First-principles data

- surface reaction HCOOH* → COOH* + H* over Rh(211) in the presence of 1.7 adsorbed acac groups per nm², 1.78 nm² cell, acac: acetylacetonate: harmonic transition-state theory on rev-vdW-DF2 (remark: this method missed its lab check on clean surfaces' barriers; no saddle, as the path falls straight to the products) log10(kf/s⁻¹) at 200 °C 11.3, log10(kf/s⁻¹) at 300 °C 11.5, log10(kf/s⁻¹) at 400 °C 11.6, log10 of the reverse rate coefficient in s⁻¹ per surface site at 300 °C, for unit coverages of the reacting species 3.2
- β-Si₃N₄(0001) surface with 6.0 NH₂ and 6.0 NH groups per nm², C atom (in a molecule with no bond to the surface; bonded to H, 2 C and Zr; one of 5 alike) of intact adsorbed ZrCp(NMe2)3, at a coverage of 0.67/nm²: PBEsol ΔSCF on r²SCAN+rVV10 geometries (remark: its lab check passed, but had no case like this) EB(C 1s) (adsorbate-free surface E_vac = 0, calibrated to one experimental line) 289.29 eV